Computed values

gas-phase reaction AlFI2 → AlFI + I
functional: ωB97M(2)//PBE0-D3(BJ)
remark: not checked against measurements
ΔH_298K of reaction: 329.1 kJ/mol

HfO₂ [Pca2₁, No. 29], C_O center, charge +3, spin 1/2, on the O site with 4 Hf at a mean 2.18 Å, about C1 symmetry, nucleus: Hf with 7 O at 2.03 to 2.28 Å, 4.77 Å from the atom with the most spin
functional: hybrid DFT (HSE06)
remark: the electron may be partly the host's own; the isotropic part lacks core polarization
smallest-magnitude principal value of the ¹⁷⁷Hf hyperfine tensor: 11.1 MHz
¹⁷⁷Hf principal hyperfine coupling constant (middle by magnitude): 11.4 MHz
¹⁷⁷Hf HFC principal value A_ii (greatest in magnitude): 13.2 MHz

amorphous mixed oxide of indium, gallium and zinc in the atomic proportions 2:1:3, In atom (bonded to 6 O at 2.15 to 2.31 Å), defect-free, quenched sample 1
functional: DFT (r2SCAN)
remark: such values missed their lab check, which had only other elements; a learned potential made the glass; the sign means little, as η is near 1
indium-115 quadrupolar coupling C_Q: -104 MHz
asymmetry parameter of the nuclear quadrupole interaction: 0.95

amorphous gallium-zinc oxide (1:2 Ga:Zn), Zn atom (bonded to 4 O at 1.87 to 2.05 Å), defect-free, quenched sample 1
functional: DFT (r2SCAN)
remark: such values missed their lab check; a learned potential made the glass
⁶⁷Zn NMR quadrupolar coupling parameter C_Q: -22.7 MHz
asymmetry parameter of the nuclear quadrupole interaction: 0.23

gas-phase reaction Sn(SMe)4 → Sn(SMe)3 + SMe
functional: ωB97M-V//PBE0-D3(BJ)
remark: not checked against measurements
DH_298 (bond dissociation enthalpy): 273.7 kJ/mol
reaction Gibbs energy, Δ_rG, at T = 298 K and p = 1 bar: 219 kJ/mol
reaction Gibbs energy, Δ_rG, at T = 500 K and p = 1 bar: 179 kJ/mol
reaction Gibbs energy, Δ_rG, at T = 700 K and p = 1 bar: 139 kJ/mol

pristine Ir(111), N atom (bonded to 2 C and Ta; N-C 1.45 Å, N-Ta 2.08 Å) of intact adsorbed Ta(NMe2)5, coverage 0.98 per nm²
functional: r2SCAN ΔSCF on r2SCAN+rVV10 geometries
remark: its lab check passed, but had no case like this; partly dissociated, with a bond stretched by over 18%; the hole is probably overscreened in this small cell; a charge-transfer final state, so the main line may lie higher
BE(N 1s) relative to the Fermi edge with single-line experimental calibration: 397.61 eV

polar orthorhombic (Pca21) HfO₂ with Ce on 6.25% of the cation sites, (111) film at -2% biaxial strain, one quasi-random Hf30Ce2O64 cell, single domain, axis 1 the long one and 3 along the polarization as counted from fluorite
functional: DFT (PBEsol)
remark: not checked against measurements
piezoelectric tensor component e33: -1.71 C/m2
piezoelectric tensor component e31: -1.17 C/m2
piezoelectric tensor component e32: -1.46 C/m2
piezoelectric tensor component e15: -0.09 C/m2
piezoelectric tensor component e24: 0.75 C/m2

bare Mo(110), C atom (in C6H6N; bonded to N and 2 C, and to Mo of the surface) of the adsorbed product of the step aniline → NHPh* + H* (aniline dissociates at a bond to H), coverage 0.89 per nm²
functional: r2SCAN ΔSCF on r2SCAN+rVV10 geometries
remark: its lab check passed, but had no case like this; the product may have lower forms
BE(C 1s) relative to the Fermi edge with single-line experimental calibration: 285.22 eV

gaseous RhMe2, name: dimethylrhodium
functional: ωB97M-V//ωB97X-D3(BJ)
remark: not checked against measurements
vertical ionisation energy (VIE): 8.08 eV
electron affinity (vertical): 0.73 eV
EA_ad: 0.83 eV
vertical photodetachment energy of the anion: 0.80 eV

reaction 23 Mo(s) + Mo(CH2CHCHCH2)3(g) → 12 Mo2C(s) + 9 H2(g)
functional: RPBE//rev-vdW-DF2
remark: this method missed its lab check, putting depositions too far uphill
ΔE_elec of reaction: -5.24 eV
Gibbs reaction energy at 200 °C, all gases at 1 bar each: -11.89 eV
Gibbs reaction energy at 300 °C, all gases at 1 bar each: -12.82 eV
Gibbs reaction energy at 400 °C, all gases at 1 bar each: -13.80 eV

amorphous gallium-zinc oxide (5:1 Ga:Zn), Ga atom (bonded to 5 O and 1 H; to 4 O without the defect; 1.81 Å from the defect) at interstitial H (charge -1; as H on metal; nearest metals Ga at 1.5 Å, Ga at 1.8 Å, Ga at 3.0 Å, Ga at 3.1 Å and Ga at 3.2 Å)
functional: HSE06 on r2SCAN geometries
remark: such values missed their lab check; a learned potential made the glass; usually not the lowest form at this charge
quadrupole interaction constant C_Q of the ⁷¹Ga nucleus: -11.1 MHz

BSG oxide with a 4:15 B-to-Si atomic ratio (simulation cell Si₃₀B₈O₇₂), reaction Si-O + H2O → Si-OH + H-O of one molecule with one Si-O bond, at one 1.62 Å bond picked as typical, with the attacked Si bonded to 4 O, and the leaving O to 2 Si at an angle of 136° to the bond
functional: PBE0-D3(BJ) on r2SCAN+rVV10 geometries
remark: not checked against measurements; the glass is a bond-switching model
energy of the unreacted molecule adjacent to the bond vs. the isolated molecule and guest-free glass: 0.03 eV

amorphous Al2O3 with 7.2 OH per nm², reaction O-H* + ZnEt2 → O-ZnEt* + C2H6 (ZnEt2 = diethylzinc), 1.11 nm² cell, gas at 10 Pa
functional: transition-state theory on HSE06-D3(BJ)//r2SCAN+rVV10
remark: r2SCAN+rVV10 missed its lab check on sticking probabilities; one patch of a glass that a learned potential made; the slab has a lower form
Arrhenius activation energy for reaction from the adsorbed state (250 °C): 0.42 eV
log k (base 10, k in s⁻¹) for the surface reaction from the adsorbed state at 250 °C: 8.0
log10 of the reverse rate constant in s⁻¹ at 250 °C: -3.4
log10 of the reactive sticking probability at 250 °C: -0.1

gas-phase reaction SiHCl₃ + CH₃CH(CH₃)OH → SiHCl₂OCH(CH₃)₂ + HCl
functional: CCSD(T)//ωB97X-D3(BJ)
298 K reaction enthalpy: -32.4 kJ/mol

amorphous SiO₂ surface bearing 4.1 OH groups per nm², reaction O-H* + RuCp2 → O-Ru(C5H5)* + CpH (RuCp2 = bis(cyclopentadienyl)ruthenium) at a full inhibitor layer of bis(dimethylamino)dimethylsilane (bound by SiMe2(NMe2)2 + H* → SiC4H12N* + C2H7N; 2.1 per nm²), 1.45 nm² cell, gas at 10 Pa
functional: transition-state theory on HSE06-D3(BJ)//r2SCAN+rVV10
remark: not checked against measurements; an unconfirmed saddle; one patch of a glass that a learned potential made; the separated products may be too high; the slab has a lower form; with estimated vibrations
log10(net TOF / s⁻¹) at 150 °C, without competing reactions: -23.9
log10(net TOF / s⁻¹) at 250 °C, without competing reactions: -19.5
log10(net TOF / s⁻¹) at 350 °C, without competing reactions: -16.4

wurtzite AlN [P6₃mc, No. 186], Feᵢ center, neutral, 2 unpaired electrons, averaged over directions
functional: r2SCAN + T-matrix and Boltzmann transport
remark: this method missed its lab check; leaves out scattering by the defect's spin or reorientation
defect density required to reduce the lattice thermal conductivity by 10% at 300 K: 3.9e+18 cm⁻³
defect density required to reduce the lattice thermal conductivity by 50% at 300 K: 6e+19 cm⁻³

monoclinic ZrO₂(-111), hydroxylated (4.5 bridging OH per nm²), reaction O-H* + Hf(NMe2)4 → O-Hf(NMe2)3* + HNMe2 (Hf(NMe2)4 = tetrakis(dimethylamido)hafnium) at a full inhibitor layer of bis(dimethylamino)dimethylsilane (bound by SiMe2(NMe2)2 + H* → SiC4H12N* + C2H7N; 2.3 per nm²), 1.33 nm² cell, gas at 10 Pa
functional: transition-state theory on r2SCAN+rVV10
remark: not checked against measurements; from a constrained structure, not a true saddle; the final products' energy is unknown; the reference layer relaxed to a lower form; with estimated vibrations
log10(net TOF / s⁻¹) at 150 °C, without competing reactions: -64.2
log10(net TOF / s⁻¹) at 250 °C, without competing reactions: -53.5
log10(net TOF / s⁻¹) at 350 °C, without competing reactions: -46.2

InGaZnO₄ [P2/m, No. 10], Fᵢ-Hᵢ, with its cations ordered, net spin 1 μB at charge +1 and 0 μB at charge 0
functional: hybrid DFT (HSE06)
remark: the same atoms are lower as another defect
configuration-coordinate difference ΔQ between the q = +1 and q = 0 equilibrium geometries: 3.59 amu^½ Å
peak atomic displacement for the +1/0 charge-state pair: 0.28 Å

amorphous In-Ga oxide (In:Ga = 1:5), O atom (of a hydroxyl; neighbours Ga at 2.00 Å (which has 4 O), In at 2.05 Å (6 O); H at 0.979 Å; 0.98 Å from the defect) at interstitial H (charge -1; as a hydroxyl; nearest metals Ga at 2.5 Å, In at 2.6 Å, Ga at 2.7 Å, Ga at 3.0 Å and Ga at 3.1 Å)
functional: r2SCAN ΔSCF
remark: a learned potential made the glass; metals trap two of the electrons, and in HSE06 such forms are almost never as stable as charge +1; without the cell's charged background, about 0.2 eV higher per unit of positive charge
O 1s XPS binding energy shift vs. the mean over O atoms in the defect-free film: 0.22 eV

H-terminated Si(001)-(2×1), reaction Si3H8(g) + H* → Si2H5* + SiH4(g) (exchange with a surface group; the molecule's Si atom gives one of its own H atoms to the leaving group, and takes the surface's) at a surface Ge atom next to Ge, 2.36 nm² cell
functional: r2SCAN+rVV10
ΔE_ZPE of the intrinsic activation barrier (adsorbed state → TS): -0.04 eV
ZPE(TS) − ZPE(separated reactants): -0.01 eV
change in zero-point energy on adsorption, before reaction: 0.04 eV
difference in zero-point energy between the separated products and the separated reactants (products minus reactants): 0.00 eV

MoP [P-6m2, No. 187], unsupported (0001) film with a thickness of 1.75 nm, made, 11 atomic layers, both faces Mo-terminated, with 5.5 H atoms/nm² adsorbed in an ordered layer on the top face, 300 K, current along [11-20], by projection on atomic spheres
functional: DFT (r2SCAN)
ballistic conductance projected onto layer 6 from the top (P), normalised to the total: 1.0 %
ballistic conductance projected onto layer 7 from the top (Mo), normalised to the total: 12.6 %
ballistic conductance projected onto layer 8 from the top (P), normalised to the total: 0.9 %
ballistic conductance projected onto layer 9 from the top (Mo), normalised to the total: 17.4 %
ballistic conductance projected onto layer 10 from the top (P), normalised to the total: 0.6 %
ballistic conductance projected onto layer 11 from the top (Mo), normalised to the total: 17.3 %

bromellite (BeO), Va_O center, in its lowest form at each charge
functional: DFT (r2SCAN)
remark: not checked against measurements
Ω_rel at q = 0: -1.8 Å^3
slope of the defect formation energy versus biaxial strain in the (001) plane (tensile positive) for charge state 0: 38 meV/%
strain derivative of the defect formation energy under uniaxial tension along [100], charge state 0: 15 meV/%

4H-SiC, vacancy-mediated Ge diffusion on the Si sublattice, path: the lowest for long-range travel within one plane, charge -2
functional: hybrid DFT (HSE06)
remark: a rival form or path lies close; the pair may not be bound; not checked against measurements
migration volume (positive if pressure raises the barrier): -1.1 Å^3

amorphous indium-gallium oxide (1:1 In:Ga), O atom (neighbours Ga at 1.86 Å (which has 4 O), Ga at 1.90 Å (4 O), Ga at 1.92 Å (4 O); 2.61 Å from the defect) at an O vacancy (charge 0; the missing O was bonded to 2 In and 1 Ga; nearest metals In at 1.6 Å, In at 1.8 Å, Ga at 2.2 Å, Ga at 3.6 Å and Ga at 3.7 Å)
functional: LAK ΔSCF on r2SCAN geometries
remark: not checked against measurements; a learned potential made the glass
O 1s XPS binding energy shift vs. the mean over O atoms in the defect-free film: 1.20 eV

dissociation of adsorbed BBB into B2* and B* on Al-terminated Al₃Ta(110)
functional: harmonic transition-state theory on r2SCAN+rVV10//rev-vdW-DF2
remark: the same calculation in rev-vdW-DF2 missed its lab check on barriers
log10 of the forward rate constant in s⁻¹ at 200 °C: -5.7
log10 of the forward rate constant in s⁻¹ at 300 °C: -2.4
log10 of the forward rate constant in s⁻¹ at 400 °C: -0.1
log10 of the reverse rate coefficient in s⁻¹ per surface site at 300 °C, for unit coverages of the reacting species: 6.0

a-SiCN:H (39 at.% H, Si₃₆N₂₂C₂₈H₅₄), reaction Si-CH3 + HF → Si-F + CH4 of one molecule with one Si-CH3 bond, at the bond with the lowest transition state found
functional: r2SCAN+rVV10
remark: barely checked against measurements; the glass is a bond-switching model; probably about 0.2 eV too low, to judge by coupled cluster on molecules
ΔE‡ relative to the molecule's lowest minimum beside the bond: 1.79 eV

one In atom on a free-standing 1H-MoSe₂ sheet with a MoSe3 vacancy complex cut from the top side, three Se neighbours of the missing Mo being absent, where it lands from above
functional: r2SCAN+rVV10
remark: this method missed its lab check
out-of-plane position relative to the sheet centre plane: 2.65 Å

complexation reaction [WO₃(O₂)]²⁻ + H₂O₂ = [WO(O₂)₂(OH)₂]²⁻ in water, ligand, in any protonation state: peroxide
functional: r2SCAN-D4/SMD//B3LYP-D4 with 12 explicit outer waters
remark: not checked against measurements, and ωB97M-V/SMD's mean absolute error on binding constants is 1.8 log units
log K_eq at 25 °C: 4.3

dissociative electron ionisation of an isolated ReBr₂ molecule into ReBr⁺, atomic bromine and 2 outgoing electrons
functional: ωB97M-V//ωB97X-D3(BJ)
remark: not checked against measurements
thermochemical threshold at 0 K: 11.65 eV

gas-phase reaction SbI3 + HF → SbFI2 + HI
functional: transition-state theory on CCSD(T)//PBE0-D3(BJ)
remark: not checked against measurements; the barrier from the reactants' complex may be much higher
lg(k′/s⁻¹) at 200 °C and 100 Pa coreactant partial pressure, pseudo-first-order: -5.8
lg(k′/s⁻¹) at 300 °C and 100 Pa coreactant partial pressure, pseudo-first-order: -4.2
lg(k′/s⁻¹) at 400 °C and 100 Pa coreactant partial pressure, pseudo-first-order: -3.1

fragmentation of gaseous SiH₃(NCO)⁺ to SiH₂(NCO)⁺ and a neutral H atom
functional: ωB97M-V//ωB97X-D3(BJ)
remark: not checked against measurements
energy change on dissociation at 0 K: 0.60 eV

amorphous mixed oxide of indium, gallium and zinc in the atomic proportions 1:3:6, In atom (with a share of the trapped electrons; neighbours O at 2.11, 2.24, 2.30 and 2.32 Å; nearest metal Zn at 2.89 Å; 1.76 Å from the defect) at an O vacancy (charge 0; the missing O was bonded to 1 In, 1 Ga and 1 Zn; nearest metals Ga at 1.7 Å, In at 1.8 Å, Zn at 2.5 Å, Zn at 3.3 Å and Zn at 3.5 Å)
functional: DFT (r2SCAN)
remark: a learned potential made the glass
n_s(defect) − n_s(no defect) within the same atom's sphere: 0.08